Simulation summary

[r2SCAN+rVV10] calcium-doped ZrO2 in the polar Pca2_1 phase, Ca on 3.12% of cation sites with compensating V_O on 1.56% of O sites, (111) film, equibiaxial strain +3%, one SQS realization, cell contents Zr31CaO63: effective coordination number of Ca = 5.9, average length of bonds to Ca = 2.325 Å, effective coordination number of Zr = 6.4, average length of bonds to Zr = 2.149 Å, effective coordination number of O = 3.3, average length of bonds to O = 2.153 Å
[r2SCAN+rVV10] calcium-doped HfO2 in the polar Pca2_1 phase, Ca on 3.12% of cation sites with compensating V_O on 1.56% of O sites, epitaxially strained to the (111) plane of the polar phase at +3% biaxial strain, in its own lowest-energy orientation, single Hf31CaO63 SQS: effective coordination number of Ca = 5.9, average length of bonds to Ca = 2.321 Å, effective coordination number of Hf = 6.5, average length of bonds to Hf = 2.137 Å, effective coordination number of O = 3.3, average length of bonds to O = 2.141 Å
[r2SCAN+rVV10] vacancy-compensated Ca-doped Hf0.5Zr0.5O2 (monoclinic, P21/c) with 3.12% Ca on cation sites and 1.56% vacancies on O sites, epitaxially strained to the (001) plane of the polar phase at +1% biaxial strain, in its own lowest-energy orientation, single Zr16Hf15CaO63 SQS: effective coordination number of Ca = 5.9, average length of bonds to Ca = 2.282 Å, effective coordination number of Hf = 6.7, average length of bonds to Hf = 2.131 Å, effective coordination number of Zr = 6.6, average length of bonds to Zr = 2.145 Å